Relaxed structures from a DFT study of the Zn vacancy at the Se core of the 30° Shockley partial in ZnSe (F-43m)

They can include metastable forms and reference structures, such as a clean host or a free molecule. Learned potentials proposed many of the starting structures, and made any amorphous part.

The defect in the dipole's cell (Se288Zn287, charge +3, net moment 1 μB), relaxed in r2SCAN:
575
Lattice="21.4935 -19.6491 0.9503 20.2659 19.6491 -1.1305 0 0 16.0278" pbc="T T T"
Se 11.01 9.388 -0.541
Zn 27.232 10.22 -0.515
Se 27.231 12.668 -0.473
Se 15.68 6.106 -0.38
Zn 24.95 6.958 -0.407
Se 17.984 9.38 -0.373
Se 24.931 9.404 -0.423
Zn 13.337 10.191 -0.438
Zn 20.297 10.199 -0.37
Se 13.36 12.662 -0.431
Zn 15.689 13.464 -0.357
Zn 22.617 13.478 -0.38
Zn 22.717 3.68 -0.265
Se 22.656 6.127 -0.345
Zn 18.001 6.922 -0.344
Se 20.31 12.658 -0.345
Se 22.663 15.941 -0.297
Zn 18.073 16.759 -0.257
Se 25.24 -0.421 -0.07
Zn 20.596 0.405 -0.086
Zn 27.486 0.464 -0.092
Zn 13.759 0.448 -0.026
Se 16.171 -3.701 0.141
Zn 18.467 -2.867 0.08
Zn 25.427 -2.877 0.121
Se 27.867 -6.938 0.248
Se 30.207 -3.621 0.233
Se 13.927 -6.986 0.339
Zn 30.188 -6.12 0.325
Zn 11.666 -3.077 0.327
Zn 9.303 -6.271 0.515
Se 9.315 -3.8 0.56
Zn 32.558 -2.911 0.58
Se 37.238 -3.72 0.67
Se 9.59 -0.041 0.702
Zn 4.699 -2.91 0.755
Se 39.708 -0.429 0.824
Se 4.898 -0.431 0.939
Se 32.774 -0.417 0.866
Zn 37.421 0.414 0.868
Zn 2.553 0.43 0.977
Se 37.592 2.861 1.066
Zn 5.113 3.72 1.194
Zn 33.084 3.79 1.21
Se 33.067 6.207 1.279
Zn 30.743 0.668 1.408
Se 9.874 2.909 1.363
Zn 7.522 6.92 1.383
Se 30.755 3.034 1.458
Se 12.177 6.097 1.533
Zn 28.409 7.016 1.466
Se 28.406 9.448 1.479
Zn 12.25 3.63 1.613
Se 26.127 6.157 1.594
Zn 14.509 6.913 1.617
Se 14.499 9.376 1.576
Se 21.458 9.387 1.632
Zn 16.822 10.189 1.629
Zn 23.764 10.2 1.589
Se 16.842 12.652 1.647
Se 23.755 12.656 1.62
Zn 26.055 13.435 1.55
Se 16.935 2.845 1.722
Se 23.891 2.857 1.747
Zn 19.245 3.665 1.746
Zn 26.156 3.719 1.666
Se 19.176 6.116 1.667
Zn 21.483 6.935 1.657
Zn 19.159 13.472 1.665
Se 19.215 15.933 1.739
Zn 21.524 16.775 1.722
Se 21.773 -0.418 1.931
Se 28.706 -0.405 1.936
Zn 17.125 0.401 1.917
Zn 24.057 0.414 1.916
Se 14.825 -0.434 1.975
Se 24.276 -16.774 2.119
Zn 19.642 -15.942 2.142
Se 19.631 -3.684 2.093
Se 26.64 -3.669 2.145
Zn 15.017 -2.883 2.134
Zn 21.933 -2.868 2.081
Se 19.704 -13.495 2.213
Se 26.666 -13.491 2.228
Zn 22.02 -12.665 2.194
Se 22.044 -10.213 2.211
Zn 24.36 -9.396 2.225
Se 17.39 -6.952 2.229
Se 24.356 -6.938 2.188
Zn 19.698 -6.134 2.177
Zn 26.675 -6.14 2.235
Zn 28.962 -2.891 2.192
Zn 15.125 -12.653 2.299
Se 29.023 -10.255 2.312
Se 15.109 -10.219 2.335
Zn 17.42 -9.397 2.251
Se 31.356 -6.948 2.348
Se 12.746 -3.767 2.345
Zn 31.342 -9.429 2.399
Zn 12.771 -6.205 2.358
Zn 10.459 -9.415 2.492
Se 10.443 -6.971 2.543
Zn 33.692 -6.175 2.518
Se 33.739 -3.697 2.586
Zn 8.158 -3.491 2.619
Zn 36.09 -2.902 2.677
Se 5.798 -3.729 2.761
Zn 40.866 0.422 2.833
Se 36.244 -0.436 2.856
Zn 33.996 0.46 2.891
Se 1.41 -0.414 2.973
Zn 5.531 0.629 3.001
Zn 36.48 3.711 3.081
Se 6.317 2.868 3.206
Se 34.156 2.886 3.191
Zn 31.91 7.016 3.3
Zn 8.764 3.57 3.433
Se 8.679 6.056 3.402
Zn 29.554 3.823 3.477
Se 29.589 6.234 3.456
Zn 11.004 6.913 3.525
Se 11.006 9.386 3.469
Zn 27.237 10.24 3.496
Se 27.237 12.687 3.54
Se 13.424 2.815 3.641
Se 15.686 6.104 3.63
Zn 24.953 6.966 3.602
Se 17.986 9.381 3.635
Se 24.937 9.412 3.586
Zn 13.335 10.191 3.572
Zn 20.298 10.199 3.64
Se 13.358 12.662 3.576
Zn 22.616 13.477 3.642
Se 11.235 -0.489 3.743
Se 27.332 2.891 3.675
Zn 15.742 3.644 3.712
Zn 22.719 3.683 3.742
Se 22.66 6.131 3.662
Zn 18.003 6.923 3.666
Se 20.309 12.657 3.664
Zn 15.688 13.465 3.651
Se 22.658 15.937 3.71
Se 20.428 2.853 3.762
Zn 18.072 16.761 3.751
Se 18.302 -0.419 3.925
Se 25.241 -0.42 3.936
Zn 13.507 0.345 3.916
Zn 20.595 0.408 3.917
Zn 27.487 0.466 3.914
Se 20.783 -16.777 4.136
Zn 23.102 -15.939 4.124
Se 23.12 -3.678 4.098
Zn 18.459 -2.866 4.086
Zn 25.429 -2.876 4.127
Se 23.176 -13.489 4.191
Zn 18.565 -12.666 4.224
Zn 25.494 -12.661 4.223
Se 18.572 -10.219 4.248
Se 25.53 -10.206 4.232
Zn 20.885 -9.397 4.214
Se 20.866 -6.946 4.183
Zn 16.229 -6.134 4.232
Zn 23.177 -6.134 4.184
Se 16.162 -3.688 4.151
Se 30.207 -3.621 4.24
Se 16.251 -13.497 4.289
Zn 27.859 -9.408 4.296
Se 27.867 -6.935 4.251
Zn 30.189 -6.12 4.332
Zn 11.568 -2.807 4.301
Zn 13.952 -9.416 4.351
Se 13.93 -6.98 4.351
Se 11.629 -10.203 4.477
Zn 9.29 -6.166 4.582
Zn 32.559 -2.911 4.587
Se 9.274 -3.697 4.674
Se 37.237 -3.719 4.677
Zn 4.692 -2.899 4.824
Se 39.707 -0.427 4.825
Se 32.775 -0.417 4.873
Zn 37.42 0.413 4.872
Se 4.819 -0.433 4.992
Zn 2.512 0.435 5.013
Se 37.591 2.86 5.072
Zn 5.1 3.718 5.213
Zn 33.084 3.79 5.216
Se 33.069 6.207 5.283
Zn 30.743 0.669 5.415
Zn 7.508 6.943 5.378
Se 9.919 2.785 5.47
Se 30.756 3.034 5.464
Se 12.189 6.112 5.545
Zn 28.411 7.023 5.473
Se 28.408 9.455 5.486
Zn 12.234 3.65 5.608
Se 26.13 6.16 5.601
Zn 14.515 6.922 5.621
Se 14.503 9.385 5.583
Se 21.466 9.394 5.64
Zn 16.825 10.195 5.635
Zn 23.77 10.217 5.598
Se 23.775 12.67 5.63
Zn 26.08 13.487 5.564
Se 16.943 2.851 5.731
Zn 26.158 3.722 5.673
Se 19.182 6.121 5.675
Zn 21.487 6.942 5.665
Se 16.843 12.656 5.655
Zn 19.16 13.475 5.674
Se 19.212 15.935 5.746
Zn 21.524 16.773 5.736
Zn 10.286 0.311 5.785
Se 23.893 2.859 5.753
Zn 19.249 3.668 5.754
Se 14.802 -0.418 5.911
Se 21.774 -0.417 5.932
Se 28.706 -0.404 5.943
Zn 17.1 0.401 5.895
Zn 24.057 0.416 5.921
Se 24.26 -16.768 6.12
Zn 19.641 -15.942 6.147
Se 19.63 -3.682 6.096
Zn 14.98 -2.855 6.14
Zn 21.932 -2.867 6.086
Se 19.706 -13.494 6.218
Se 26.659 -13.484 6.221
Zn 22.022 -12.664 6.198
Se 22.046 -10.212 6.216
Zn 24.362 -9.395 6.231
Se 17.392 -6.95 6.231
Se 24.357 -6.937 6.195
Zn 19.699 -6.131 6.183
Zn 26.676 -6.139 6.241
Se 26.64 -3.668 6.152
Zn 28.963 -2.889 6.199
Zn 15.127 -12.654 6.305
Se 15.113 -10.221 6.339
Se 29.02 -10.238 6.308
Zn 17.423 -9.395 6.256
Zn 12.76 -6.144 6.344
Se 12.696 -3.708 6.278
Zn 31.343 -9.425 6.409
Se 31.358 -6.944 6.356
Zn 10.46 -9.402 6.494
Se 10.451 -6.963 6.548
Zn 33.694 -6.173 6.526
Se 33.74 -3.695 6.593
Zn 36.092 -2.901 6.685
Zn 8.1 -2.822 6.724
Se 5.828 -3.71 6.789
Zn 40.848 0.425 6.845
Se 8.202 -0.407 6.913
Se 36.248 -0.435 6.865
Zn 33.999 0.46 6.898
Se 1.38 -0.415 6.994
Zn 5.989 0.511 6.988
Zn 36.481 3.711 7.088
Se 6.275 2.928 7.213
Se 34.157 2.886 7.197
Zn 31.912 7.015 7.303
Zn 8.668 3.676 7.376
Se 8.669 6.134 7.395
Zn 29.554 3.823 7.484
Se 29.591 6.234 7.461
Zn 11.008 6.922 7.532
Se 11.012 9.396 7.478
Zn 27.238 10.247 7.503
Se 27.24 12.689 7.547
Se 13.453 2.845 7.641
Se 15.694 6.123 7.638
Zn 24.954 6.969 7.608
Se 17.991 9.39 7.642
Se 24.939 9.414 7.593
Zn 13.338 10.196 7.58
Zn 20.303 10.208 7.646
Se 13.361 12.666 7.584
Zn 22.624 13.492 7.643
Se 27.332 2.891 7.681
Zn 15.765 3.67 7.72
Zn 22.721 3.685 7.749
Se 22.662 6.133 7.67
Zn 18.011 6.934 7.673
Se 20.316 12.665 7.67
Zn 15.69 13.467 7.659
Se 22.666 15.948 7.722
Se 20.432 2.855 7.769
Zn 18.074 16.762 7.76
Se 11.466 -0.451 7.883
Se 18.299 -0.414 7.91
Se 25.239 -0.419 7.943
Zn 20.592 0.408 7.915
Zn 27.486 0.466 7.921
Zn 13.722 0.411 7.954
Se 20.775 -16.775 8.142
Zn 23.095 -15.932 8.129
Se 16.155 -3.686 8.136
Se 23.118 -3.677 8.104
Zn 18.45 -2.86 8.084
Zn 25.428 -2.876 8.134
Se 23.175 -13.483 8.197
Zn 18.567 -12.665 8.231
Zn 25.497 -12.661 8.227
Se 25.531 -10.204 8.238
Zn 20.886 -9.397 8.221
Se 20.866 -6.945 8.189
Zn 16.225 -6.131 8.23
Zn 23.177 -6.134 8.191
Se 30.208 -3.618 8.247
Se 16.253 -13.498 8.295
Se 18.573 -10.218 8.254
Zn 13.95 -9.406 8.345
Zn 27.858 -9.404 8.302
Se 13.924 -6.97 8.328
Se 27.867 -6.931 8.258
Zn 30.19 -6.117 8.339
Zn 11.563 -2.861 8.3
Se 11.631 -10.204 8.475
Zn 9.285 -6.151 8.567
Se 9.28 -3.713 8.643
Zn 32.56 -2.91 8.595
Se 37.238 -3.717 8.685
Zn 4.7 -2.848 8.807
Se 39.706 -0.426 8.843
Se 4.812 -0.39 8.939
Se 32.777 -0.416 8.881
Zn 37.42 0.415 8.885
Zn 2.532 0.45 9.002
Zn 9.47 0.355 9.037
Se 37.59 2.862 9.081
Zn 5.082 3.731 9.208
Zn 33.086 3.788 9.222
Se 33.07 6.205 9.287
Zn 30.744 0.668 9.421
Se 9.815 2.804 9.379
Zn 7.498 6.962 9.383
Se 30.756 3.033 9.47
Se 12.169 6.066 9.547
Zn 28.41 7.018 9.478
Se 28.409 9.448 9.49
Zn 12.189 3.58 9.591
Se 26.128 6.157 9.607
Zn 14.492 6.903 9.626
Se 14.497 9.371 9.59
Se 21.468 9.398 9.646
Zn 16.818 10.189 9.641
Zn 23.772 10.222 9.602
Se 23.779 12.674 9.634
Zn 26.081 13.503 9.559
Se 16.955 2.854 9.739
Zn 26.157 3.72 9.68
Se 19.186 6.126 9.683
Zn 21.49 6.946 9.671
Se 16.843 12.653 9.662
Zn 19.16 13.476 9.678
Zn 21.527 16.78 9.735
Se 23.892 2.858 9.761
Zn 19.257 3.675 9.762
Se 19.215 15.936 9.755
Se 21.765 -0.416 9.939
Se 28.705 -0.404 9.949
Zn 17.159 0.405 9.913
Zn 24.051 0.413 9.928
Se 14.883 -0.423 9.958
Se 24.244 -16.754 10.128
Se 19.624 -3.679 10.097
Zn 14.992 -2.869 10.133
Zn 21.928 -2.866 10.091
Zn 19.641 -15.941 10.156
Se 19.707 -13.493 10.227
Se 26.653 -13.47 10.236
Zn 22.024 -12.664 10.207
Se 22.046 -10.212 10.225
Zn 24.363 -9.396 10.239
Se 17.388 -6.947 10.232
Se 24.357 -6.937 10.203
Zn 19.696 -6.13 10.187
Zn 26.675 -6.138 10.248
Se 26.639 -3.667 10.159
Zn 28.962 -2.889 10.206
Zn 15.127 -12.652 10.309
Se 15.111 -10.218 10.337
Se 29.017 -10.221 10.32
Zn 17.422 -9.393 10.261
Zn 12.769 -6.164 10.336
Se 12.721 -3.739 10.278
Zn 31.343 -9.42 10.415
Se 31.358 -6.939 10.364
Zn 10.462 -9.413 10.493
Se 10.457 -6.979 10.532
Zn 33.695 -6.171 10.533
Se 33.741 -3.694 10.601
Zn 8.158 -2.868 10.673
Zn 36.092 -2.9 10.693
Se 5.848 -3.696 10.775
Se 8.187 -0.429 10.948
Se 36.247 -0.434 10.875
Zn 40.867 0.424 10.857
Zn 5.951 0.465 10.945
Zn 33.998 0.462 10.907
Se 1.404 -0.41 11.002
Zn 36.481 3.713 11.097
Se 6.246 2.896 11.208
Se 34.157 2.888 11.206
Zn 8.618 3.659 11.334
Zn 31.912 7.005 11.308
Se 8.66 6.12 11.393
Zn 29.554 3.818 11.49
Se 29.59 6.229 11.468
Zn 11.001 6.91 11.525
Se 11.009 9.386 11.481
Zn 27.235 10.235 11.504
Se 27.237 12.677 11.544
Se 13.434 2.813 11.632
Se 15.685 6.11 11.641
Zn 24.953 6.964 11.614
Se 17.987 9.384 11.648
Se 24.935 9.409 11.598
Zn 13.335 10.191 11.584
Se 13.36 12.662 11.591
Zn 22.623 13.489 11.641
Se 27.331 2.889 11.688
Zn 15.745 3.655 11.713
Se 22.66 6.13 11.677
Zn 18.003 6.927 11.677
Zn 20.3 10.205 11.65
Se 20.315 12.663 11.676
Zn 15.689 13.465 11.665
Se 22.671 15.947 11.723
Se 11.516 -0.577 11.759
Se 20.431 2.853 11.779
Zn 22.721 3.683 11.757
Zn 18.074 16.762 11.766
Se 18.307 -0.417 11.946
Se 25.237 -0.422 11.949
Zn 20.599 0.406 11.935
Zn 27.484 0.463 11.927
Zn 13.681 0.372 11.956
Zn 23.094 -15.931 12.137
Se 16.163 -3.691 12.145
Se 23.116 -3.678 12.109
Zn 18.459 -2.864 12.094
Zn 25.426 -2.878 12.141
Se 20.776 -16.775 12.152
Se 23.174 -13.482 12.21
Zn 18.567 -12.665 12.239
Zn 25.495 -12.657 12.238
Zn 20.885 -9.398 12.229
Se 20.863 -6.945 12.195
Zn 16.229 -6.137 12.239
Zn 23.175 -6.135 12.198
Se 16.251 -13.494 12.302
Se 18.571 -10.217 12.261
Se 25.53 -10.201 12.25
Zn 13.953 -9.421 12.35
Zn 27.855 -9.398 12.313
Se 13.93 -6.984 12.33
Se 27.866 -6.927 12.268
Zn 30.189 -6.115 12.346
Se 30.207 -3.617 12.255
Zn 11.605 -2.888 12.322
Se 11.632 -10.216 12.477
Zn 9.291 -6.202 12.546
Se 9.311 -3.764 12.617
Zn 32.559 -2.909 12.602
Se 37.238 -3.719 12.693
Zn 4.707 -2.864 12.78
Zn 9.666 0.422 12.829
Se 32.775 -0.415 12.888
Se 39.711 -0.427 12.85
Zn 37.424 0.415 12.892
Se 4.855 -0.401 12.976
Zn 2.554 0.443 13.012
Se 37.592 2.862 13.089
Zn 5.087 3.722 13.201
Zn 33.084 3.789 13.231
Se 33.067 6.207 13.299
Zn 30.742 0.667 13.429
Se 9.821 2.815 13.354
Zn 7.5 6.953 13.383
Se 30.755 3.033 13.479
Se 12.169 6.069 13.55
Zn 28.408 7.011 13.485
Se 28.405 9.441 13.496
Zn 12.193 3.592 13.567
Se 26.126 6.153 13.614
Zn 14.495 6.901 13.629
Se 14.496 9.369 13.596
Zn 16.817 10.186 13.648
Zn 23.766 10.21 13.607
Se 23.77 12.665 13.638
Zn 26.077 13.461 13.558
Se 16.937 2.843 13.741
Zn 26.156 3.716 13.687
Se 19.177 6.117 13.688
Zn 21.483 6.938 13.677
Se 21.461 9.391 13.652
Se 16.841 12.65 13.668
Zn 19.158 13.472 13.683
Zn 21.528 16.771 13.734
Se 23.892 2.855 13.769
Zn 19.245 3.665 13.767
Se 19.216 15.933 13.76
Zn 17.139 0.398 13.94
Zn 24.056 0.412 13.937
Se 14.841 -0.444 13.992
Se 21.772 -0.419 13.953
Se 28.704 -0.405 13.956
Se 24.253 -16.761 14.138
Se 19.627 -3.683 14.108
Zn 21.931 -2.869 14.1
Zn 19.644 -15.942 14.165
Se 19.706 -13.494 14.236
Se 26.656 -13.481 14.245
Zn 22.023 -12.666 14.218
Se 22.045 -10.213 14.234
Zn 24.362 -9.396 14.25
Se 17.386 -6.951 14.244
Se 24.355 -6.938 14.211
Zn 19.696 -6.133 14.196
Se 26.638 -3.669 14.167
Zn 15.029 -2.892 14.156
Zn 28.961 -2.89 14.214
Zn 15.125 -12.653 14.318
Se 29.018 -10.23 14.328
Zn 17.419 -9.397 14.269
Zn 26.675 -6.141 14.259
Se 12.756 -3.791 14.29
Se 15.107 -10.218 14.35
Zn 31.343 -9.425 14.418
Se 31.358 -6.943 14.369
Zn 12.785 -6.228 14.352
Zn 10.464 -9.444 14.498
Se 10.462 -7.008 14.526
Zn 33.694 -6.174 14.539
Se 33.74 -3.695 14.607
Zn 8.146 -3.027 14.611
Zn 36.091 -2.901 14.698
Se 8.252 -0.499 14.741
Se 5.83 -3.723 14.771
Se 36.246 -0.435 14.88
Zn 40.869 0.422 14.864
Zn 33.998 0.461 14.913
Se 1.411 -0.417 15.003
Zn 5.961 0.508 14.971
Zn 36.48 3.713 15.104
Se 6.284 2.901 15.218
Se 34.156 2.888 15.213
Zn 31.91 7.01 15.322
Zn 8.663 3.653 15.354
Se 8.67 6.113 15.397
Zn 29.554 3.82 15.498
Se 29.588 6.231 15.477
Zn 11.007 6.915 15.531
Se 13.412 2.83 15.646
Se 11.542 -0.714 15.652
Se 27.331 2.889 15.696
Zn 15.75 3.652 15.723
Se 20.426 2.85 15.783
Se 18.302 -0.421 15.959
Zn 23.104 -15.938 16.146
Se 23.117 -3.679 16.118
Se 20.784 -16.777 16.162
Se 23.178 -13.489 16.22
Zn 18.564 -12.665 16.245
Zn 25.5 -12.666 16.247
Zn 20.883 -9.398 16.236
Se 20.863 -6.946 16.203
Zn 23.175 -6.135 16.205
Se 16.249 -13.495 16.31
Se 18.569 -10.218 16.269
Se 25.531 -10.21 16.259
Zn 27.86 -9.414 16.326
Zn 16.231 -6.148 16.254
Zn 13.951 -9.424 16.368
Se 11.627 -10.208 16.499
